DFT results

Within DFT (r2SCAN), CoFe5 [P-3m1] is found to have a maximum local moment m_max of 2.86 μ_B, a magnetization of 2.53 T, a modulus of the electron spin polarization P(E_F) of 61 % and an energy gain of the FM state over the most stable alternative spin configuration of 238 meV per magnetic atom.

Within r2SCAN+rVV10, USe2Br2 [P-1] is found to have a maximum local moment m_max of 2.03 μ_B, a magnetization of 0.00 T and an energy gain of the FM state over the most stable alternative spin configuration of -2 meV per magnetic atom.

Within DFT (r2SCAN), Al3Co2 [P-3m1] (remark: the magnetic order is undecided) is found to have a maximum local moment m_max of 0.54 μ_B, a magnetization of 0.18 T, a modulus of the electron spin polarization P(E_F) of 35 % and an energy gain of the FM state over the most stable alternative spin configuration of 3 meV per magnetic atom.

Al5CoFe4 [P4/mmm] was studied in DFT (r2SCAN), where its maximum local moment m_max equals 2.47 μ_B, its magnetization equals 0.00 T, its modulus of the electron spin polarization P(E_F) equals 0.00 % and its energy gain of the FM state over the most stable alternative spin configuration equals -59 meV per magnetic atom.

Experimentally, Al2CoO4 (Fd-3m) has an ordered moment of 1.9 μB (spinel, for Co, collinear, along [001]). cobalt blue (Al2CoO4) was studied in hybrid DFT (HSE06), where its maximum local moment m_max equals 2.50 μ_B, its magnetization equals 0.00 T and its energy gain of the FM state over the most stable alternative spin configuration equals -10 meV per magnetic atom.

Within r2SCAN+U, BaCuO6Se2 [C2/c] is found to have a maximum local moment m_max of 0.69 μ_B, a magnetization of 0.00 T and an energy gain of the FM state over the most stable alternative spin configuration of -6 meV per magnetic atom.

Nb2O14Ti5 [Cmmm] was studied in HSEsol (remark: the magnetic order is undecided), where its maximum local moment m_max equals 0.62 μ_B, its magnetization equals 0.00 T and its energy gain of the FM state over the most stable alternative spin configuration equals -3 meV per magnetic atom.

Within hybrid DFT (HSE06), F3NaPd [Pnma] is found to have a maximum local moment m_max of 1.41 μ_B, a magnetization of 0.00 T and an energy gain of the FM state over the most stable alternative spin configuration of -109 meV per magnetic atom.

Within DFT (r2SCAN), Fe3Ir [Fm-3m] is found to have a maximum local moment m_max of 3.08 μ_B, a magnetization of 2.19 T, a modulus of the electron spin polarization P(E_F) of 19 % and an energy gain of the FM state over the most stable alternative spin configuration of 178 meV per magnetic atom.

Within DFT (r2SCAN), FeGe3 [P-1] is found to have a maximum local moment m_max of 1.19 μ_B, a magnetization of 0.00 T, a modulus of the electron spin polarization P(E_F) of 0.00 % and an energy gain of the FM state over the most stable alternative spin configuration of -32 meV per magnetic atom.

Within r2SCAN+U, CuO6Se2Sr [C2/c] is found to have a maximum local moment m_max of 0.69 μ_B, a magnetization of 0.00 T and an energy gain of the FM state over the most stable alternative spin configuration of -4 meV per magnetic atom.

B2Fe7Sc3 [P6_3/mmc] was studied in DFT (r2SCAN), where its maximum local moment m_max equals 2.64 μ_B, its magnetization equals 0.97 T, its modulus of the electron spin polarization P(E_F) equals 5 % and its energy gain of the FM state over the most stable alternative spin configuration equals 19 meV per magnetic atom.

MgNi4O8 [R3m] was studied in r2SCAN+U, where its maximum local moment m_max equals 1.67 μ_B, its magnetization equals 0.00 T and its energy gain of the FM state over the most stable alternative spin configuration equals -6 meV per magnetic atom.

As measured, Fe2O3 (maghemite) has a saturation magnetisation of 0.478 T (300 K). As measured, Fe2O3 (α, corundum, R-3c) has an ordered moment of 5 μB (for Fe). Rh2O3(II)-type Fe2O3 [Pbcn] was studied in r2SCAN+U, where its maximum local moment m_max equals 3.90 μ_B, its magnetization equals 0.00 T and its energy gain of the FM state over the most stable alternative spin configuration equals -215 meV per magnetic atom.

Within r2SCAN+U, CrGeO5Y [Pbam] is found to have a maximum local moment m_max of 2.37 μ_B, a magnetization of 0.00 T and an energy gain of the FM state over the most stable alternative spin configuration of -38 meV per magnetic atom.

La3Cr2N6 [I4/mmm] was studied in DFT (r2SCAN), where its maximum local moment m_max equals 1.22 μ_B, its magnetization equals 0.00 T, its modulus of the electron spin polarization P(E_F) equals 0.00 % and its energy gain of the FM state over the most stable alternative spin configuration equals -7 meV per magnetic atom.